Simulation summary

Crystal & Symmetry & Functional & Volume [Å³ per atom] \\
\hline
Li7VF9 & Cm & r2SCAN+U & 9 \\